DFT results

- NiCdOS (P4/nmm): WC calculated bandgap energy 0.00 eV
- HfK2F4BrCl (Cm), external pressure of 3 GPa: hybrid DFT (HSE06) calculated bandgap energy 6.62 eV
- MgBa (Imma): rev-vdW-DF2 D(E) averaged from about 0.2 eV below to about 0.2 eV above EF 0.963 states/eV per atom, mean Fermi velocity ⟨vF⟩ 4.073 10⁵ m/s
- Ca4O3 (P-43m): AM05 calculated Eg (direct) 1.046 eV